First-principles data

pair of neutral Ru and Au atoms in vacuum, collision treated classically, repulsive wall only, lowest state found, as a function of relative translational energy by scalar-relativistic r2SCAN (remark: not checked against measurements) → elastic momentum-transfer cross section Qm at 100 eV 5.20 Å², elastic momentum-transfer cross section Qm at 300 eV 3.44 Å², elastic momentum-transfer cross section Qm at 1000 eV 2.04 Å², elastic momentum-transfer cross section Qm at 3000 eV 1.16 Å²
pair of neutral Al and Mo atoms in vacuum, collision treated classically, repulsive wall only, lowest state found, as a function of relative translational energy by scalar-relativistic CCSD(T) (remark: not checked against measurements) → elastic momentum-transfer cross section Qm at 100 eV 3.74 Å²
an isolated pair of neutral Sn and Ba atoms, lowest electronic state found, classical scattering by the repulsive part of the potential, by centre-of-mass energy by scalar-relativistic MP2 (remark: not checked against measurements) → elastic momentum-transfer cross section Qm at 100 eV 6.13 Å², elastic momentum-transfer cross section Qm at 300 eV 3.81 Å², elastic momentum-transfer cross section Qm at 1000 eV 2.14 Å², elastic momentum-transfer cross section Qm at 3000 eV 1.14 Å²
an isolated pair of neutral C and La atoms, lowest electronic state found, classical scattering by the repulsive part of the potential, by centre-of-mass energy by scalar-relativistic ωB97M-V (remark: not checked against measurements) → elastic momentum-transfer cross section Qm at 100 eV 2.91 Å², elastic momentum-transfer cross section Qm at 300 eV 1.69 Å², elastic momentum-transfer cross section Qm at 1000 eV 0.800 Å², elastic momentum-transfer cross section Qm at 3000 eV 0.353 Å²